Crystal & System & Theory & Remark & ε(+1/0) − E$_{VBM}$, Ge [eV] \\
\hline
P atom on the Ge dangling-bond site, back-bonded to two Ge and one O, near the GeO$_2$/Ge(001) interface & depth in Ge = 0.8 Å, relative to interface 1 & HSE & one site in one model; one charge is only metastable; this method missed its lab check & -0.57 \\